PBEsol ΔSCF on r²SCAN+rVV10 geometries gives a Cl atom (bonded to 3 Co of the surface) of the adsorbed product of the step TaCl5 → TaCl4* + Cl* on Co(0001) (clean surface) (at a coverage of 1.19/nm²) (remark: not checked against measurements; the product may have lower forms) a core-level Cl 2p3/2 binding-energy shift (relative to Cl bonded to Ta in gaseous TaCl5, a mean over 5 such atoms, after adding the adsorbate-free surface's work function) of -2.21 eV. RPBE//r²SCAN+rVV10 gives the reaction AlMe2(OiPr) → AlMe(OiPr)* + Me* (dissociative adsorption) on uncovered Pt(111) surface (1.07 nm² simulation cell) (remark: r2SCAN+rVV10 missed its lab check on barriers; a higher saddle may lie on the way; a lower path may exist; its electronic state is in doubt; the saddle covers only a later part of the step) an activation barrier (from an intermediate) of 0.00 eV and a transition-state energy (relative to the separated reactants) of -0.66 eV. LAK on r²SCAN geometries gives an In atom (bonded to 6 O at 2.08 to 2.45 Å) in amorphous In-Zn mixed oxide with a molar In-to-Zn ratio of 1:1 (melt-quench model no. 5, without defects) (remark: such values missed their lab check, which had only other elements; a learned potential made the glass) a quadrupole coupling C_Q of ¹¹⁵In of 154 MHz. PBE0-D3(BJ)/SMD//B3LYP-D4 gives the aqueous cleavage of the Si-N bond of Si(NHSiH3)(NH2)2-NHSiH3 (a cluster model of silicon nitride) by F⁻ with NH4⁺ (3 further explicit waters, etchant at 1 mol/L, its parts already together, associative path) (remark: this method missed its lab check; the change with temperature is unreliable; probably overstates the barrier, as another protonated group would leave first; ωB97M-V's Si-N barriers are far below those from measured etch rates) a log10 of the Eyring rate per bond in s⁻¹ (80 °C, 1 mol/L of preassociated etchant) of 4.1. DFT-HSE06 gives Li on Al's site next to Mg on Al's site in wurtzite AlN [P63mc] (charge -1, spin 1, about Cs symmetry, nucleus: N with 3 Al at 1.82 to 1.85 Å and 1 Li at 1.92 Å, 3.23 Å from the atom with the most spin, mean of 2 alike) a net p spin on the atom (in its PAW sphere) of 0.046 electrons. DFT-PBEsol gives interstitial H at the coincidence interface of C54 TiSi2(001) with N-terminated wurtzite AlN(000-1) (1 solute atom/0.79 nm², supercell matching 4:9 surface cells, rotation θ = 0.1°, ε(AlN) = 2.5%, 1.9%, with a < b < c) (remark: not checked against measurements; an idealized interface, with no sites tried inside the AlN) a segregation energy from an interstitial site in bulk TiSi2 (negative if bound) (most stable site) of -0.71 eV. DFT-r2SCAN predicts that the Pd_Ti defect in tetragonal TiAlN₂ (titanium aluminum nitride) [I4₁/amd, no. 141] (ordered alloy) has a Bader charge of Pd of 0.58 e, a magnetic moment of Pd of 0.25 μB, a relaxation volume of 4.5 Å³ and a shortest Pd-N distance of 2.12 Å. DFT-r2SCAN gives the 11 O atoms (those within 4 Å of the defect) at an O vacancy (charge +2; the missing O was bonded to 2 In and 2 Ga; nearest metals Ga at 2.1 Å, In at 2.3 Å, Ga at 2.4 Å, In at 2.7 Å and Ga at 3.3 Å) in amorphous In-Ga-Zn-O (In:Ga:Zn = 2:3:1) (remark: not checked against measurements; a learned potential made the glass; without the cell's charged background, about 0.2 eV higher per unit of positive charge) a mean initial-state O 1s binding-energy shift (relative to the same atoms without the defect) of 0.36 eV. r²SCAN+rVV10 predicts that N/Ru(101̄0) with 1.1 N atoms nm⁻² adsorbed on the originally clean surface (in-plane supercell area: 0.92 nm2) (remark: from a provisional projection; r2SCAN+rVV10's magnetism here may be an artefact) has a mean N-Ru ICOHP (added N bonded to 3 Ru) of -4.97 eV and a mean N-Ru bond order ICOBI (added N bonded to 3 Ru) of 0.76. PBE0-D3(BJ)/SMD//B3LYP-D4 predicts that the aqueous cleavage of the In-O bond of In(OH)2(H2O)-OIn(OH)2(H2O) (a cluster model of In2O3) by HF with H3O⁺ (3 further explicit waters, etchant at 1 mol/L, its parts already together, a path on which the metal first binds the new group) (remark: this method missed its lab check; includes the metal's uptake of water; the metal may hold too few waters; forms with a further bridge, which can be much lower, were left out) has a Gibbs energy of the second transition state relative to the separated reactants (2 H transfers, 25 °C) of -89.7 kJ/mol, a Gibbs energy of the second intermediate relative to the separated reactants (with the bond whole and a new group other than water on the metal, 25 °C) of -85.0 kJ/mol, a Gibbs energy of the third transition state relative to the separated reactants (In-O breaks, 25 °C) of -82.7 kJ/mol and a Gibbs energy of the product complex relative to the separated reactants (25 °C) of -98.8 kJ/mol. DFT-PBEsol gives a SrTiO₃–SrSnO₃ perovskite superlattice with (110) orientation (layer thicknesses of 1 and 1 cation planes, stress-free P21 structure) (remark: not checked against measurements) a lowest zone-center optical phonon (40-atom cell, no LO-TO splitting) of 67 cm-1 and a highest zone-center optical phonon (40-atom cell, no LO-TO splitting) of 780 cm-1. transition-state theory on r²SCAN+rVV10 gives the reaction O-H* + HfCl4 → O-HfCl3* + HCl (first ligand exchange) on chlorinated α-Al₂O₃(0001) surface: 5.1 terminal Cl per nm², 5.1 bridging OH per nm² (computational cell spanning 1.37 nm^2) (remark: this method missed its lab check on barriers) a log10 of the rate of crossing the barrier in s⁻¹ (from the gas at 1 Torr, per free site, 100 °C) of -21.0, a log10 of the rate of crossing the barrier in s⁻¹ (from the gas at 1 Torr, per free site, 200 °C) of -16.6, a log10 of the rate of crossing the barrier in s⁻¹ (from the gas at 1 Torr, per free site, 300 °C) of -13.6, a log10 of the rate of crossing the barrier in s⁻¹ (from the gas at 1 Torr, per free site, 400 °C) of -11.5, a log10 of the rate constant of crossing the barrier in s⁻¹ (from the adsorbed state, 100 °C) of -12.8 and a log10 of the rate constant of crossing the barrier in s⁻¹ (from the adsorbed state, 200 °C) of -7.4. B3LYP-D4/C-PCM predicts that the first transition state in the aqueous cleavage of the Si-N bond of SiH(OH)2-NHSiH3 (a cluster model of silicon nitride) by HF2⁻ with NH4⁺ (3 further explicit waters, etchant at 1 mol/L, its parts already together, associative path; at this point: Si-F forms) has a Si-N distance (bond to the leaving group) of 1.718 Å, a magnitude of the imaginary frequency of 77 cm-1, a Si-F distance (forming bond) of 2.214 Å and an angle between the forming bond and the bond to the leaving group of 81 degrees. r²SCAN+rVV10 with HSE06 band edges gives the Coᵢ defect in 2H-molybdenum ditelluride (remark: a lower state may be missing; such peaks were too low in GaN) an emission peak if radiative (electron capture at charge +1) of 0.70 eV. rev-vdW-DF2 gives the band of the torsion of OH bonded to Si (one mode per cell) at the reacting site before the step O-HfBr3* + H → O-HfBr2* + HBr (earlier: HfBr4 binds at O-H and loses Br as HBr) on α-cristobalite SiO₂(101) with a single-silanol density of 4.9 nm⁻² (slab model with a cell area of 1.6 nm²) (remark: such values missed their lab check in r2SCAN+rVV10) a harmonic wavenumber of 475 cm-1. r²SCAN on HSE06 geometries gives Mg_B–Hᵢ in cubic BN (boron nitride) [F4̄3m, no. 216] (S = 1/2 center, net charge -1, symmetry ~C3v) (remark: this charge is never the stable one) a net spin on all the B atoms of 0.10 electrons, a net spin on all the H atoms of 0.50 electrons, a net spin on all the Mg atoms of 0.01 electrons and a net spin on all the N atoms of 0.38 electrons. PBE0-D3(BJ)//ωB97X-D3(BJ) predicts that the reactant adduct in the vapor-phase protolysis step Sn(CH₃O)₃Cl + CH₃OH → Sn(CH₃O)₄ + HCl (spin-zero state) (remark: not checked against measurements) has an enthalpy at 298 K relative to the separated reactants of -43.0 kJ/mol. r²SCAN+rVV10 gives W(NtBu)2(NMe2)2 adsorbed on hydroxylated β-Ga2O3(010), with 5.8 terminal OH and 5.8 bridging OH per nm² (molecularly adsorbed at 0.49 per nm²) (remark: at best metastable, as a reacted form is lower in r2SCAN+rVV10) a shortest bond from adsorbate W to surface O of 2.15 Å, a shortest bond from adsorbate N to surface Ga of 2.15 Å, a shortest hydrogen bond (O-H···N, from the surface's H to the acceptor) of 1.94 Å, a largest change in W-N bond length on adsorption of 0.259 Å and a largest change in C-N bond length on adsorption of 0.026 Å. DFT-r2SCAN predicts that an O atom (bonded to 1 In and 2 Ga; to 3 Ga without the defect; 1.67 Å from the defect) at interstitial H (charge -1; as a hydroxyl; nearest metals In at 2.6 Å, In at 2.6 Å, Ga at 2.7 Å, Ga at 2.8 Å and Ga at 3.0 Å) in amorphous In-Ga-Zn oxide (In:Ga:Zn = 1:2:1) (remark: not checked against measurements; a learned potential made the glass; metals trap two of the electrons, and in HSE06 such forms are almost never as stable as charge +1; includes a lasting rearrangement of the glass; without the cell's charged background, about 0.2 eV higher per unit of positive charge; with the core hole its sign may differ) has an initial-state O 1s binding-energy shift (relative to its element's mean in the defect-free film) of 0.06 eV and an initial-state O 1s binding-energy shift (relative to the same atom without the defect) of 0.76 eV. HSE06 on r²SCAN+rVV10 geometries gives planar-constrained hexagonal h-AlN with 8.33% of the cations replaced by Mg and 8.33% by Hf (Al₄₀Mg₄Hf₄N₄₈ SQS supercell, one configuration, coherent with wurtzite (0001) at +2% biaxial strain) (remark: not checked against measurements) an energy relative to the wurtzite film of 192.6 meV per formula unit. rev-vdW-DF2 predicts that Ti(CH3)Cl3 adsorbed on Al-terminated γ-TiAl(110) precovered with 8.8 CH3 per nm² (1.37 nm² cell) (remark: the surface itself rearranges; the layer has a lower arrangement that the search missed; the search may have missed a lower arrangement of the layer; may include a further rebuilding of the surface; the layer is metastable) has a longest Ti-Cl bond length within the adsorbate of 2.45 Å. rev-vdW-DF2 predicts that interstitial O in the subsurface of Co/Si-terminated CoSi₂(110) (O coverage 9.9 atoms/nm² (8 per cell), most weakly bound atom at its most stable subsurface site within 2.15 Å of the surface, the rest staying adsorbed) (remark: metastable, as a structure with a displaced host atom lies lower) has a largest displacement of a host atom (in the cell, from all its O atoms together) of 1.13 Å and a strain energy of the host lattice (in the cell, from all its O atoms together) of 5.71 eV. r²SCAN-D4//ωB97X-D3(BJ) predicts that the gas-phase dissociative electron attachment e⁻ + Cu(acac)(C2Me2) → Cu(C2Me2)⁻ (as loosely held pieces) + acac (C2Me2: 2-butyne, acac: acetylacetonato) (remark: not checked against measurements) has a thermochemical threshold energy at 0 K of 4.10 eV. r²SCAN+rVV10 gives fluorine at the coincidence interface joining Cu(111) to a graphene bilayer (most stable interstitial site, one solute atom per 0.66 nm², matched at 12:13 surface cells, rotated by 16.1°, graphene strained by -1.5% and -1.5%) (remark: not checked against measurements; an idealized interface, with no sites tried inside the graphene) a segregation energy from a substitutional site in bulk Cu (negative if bound) of -2.08 eV.